Simulation summary

We ran DFT-PBEsol on Fe3As2O8 (space group P-1, #2) ((001) in-plane biaxial strain of +2%) and found that its cell volume per atom is 13 A^3/atom.
We ran HSE06+D3 on C6H5BrN2 (space group P-1, #2) (at a pressure of 4 GPa) and found that its cell parameter a is 5.684 angstrom, its unit-cell edge length b is 7.337 angstrom, its cell parameter along the c axis is 7.811 angstrom, its mass density is 2.193 g/cm^3 and its mean nearest-neighbour distance is 1.180 angstrom.
When zirconium digermanide (space group P6222, #180) is calculated with DFT (r2SCAN), the mass density is 7.243 g/cm^3, the mean nearest-neighbour distance is 2.785 angstrom, the cell parameter a is 5.147 angstrom, the cell parameter along the c axis is 7.089 angstrom and the ⟨d⟩ from the Zr site to its 10 NNs is 2.902 angstrom.
We ran DFT-PBEsol on YPt2Ni (space group P4/mmm) and found that its cell volume per atom is 16 A^3/atom.